Computed values

* NiHgF6 (R-3), neutral Ni vacancy, 32-atom cell: PBEsol+U net spin moment of the cell 2 μB, largest spin moment on one atom 0.156 μB